Computed values

MnAu (space group Pm-3m, cubic), fixed MnZn cell by CHGNet 0.3.0 (machine-learned potential) -> elastic stiffness constant C11 261.2 GPa, elastic stiffness constant C12 272.6 GPa, elastic stiffness constant C44 91.08 GPa